[CCSD(T)//ωB97X-D3(BJ)] gas-phase dissociation Mo(O)MeCl → MoMeCl + O (remark: not checked against measurements; some of this molecule's thresholds have a large triples correction): BDE(0 K) = 6.81 eV
[r²SCAN] monoclinic HfO2 (P21/c), S on O's site, in its lowest form at each charge (remark: not checked against measurements): (+2/0) defect level above the top of the valence band = 1.23 eV, d(E_T − E_V)/dp, +2/0 level = -9 meV/GPa, pressure coefficient of the depth of the (+2/0) charge transition level below the conduction band edge = 15 meV/GPa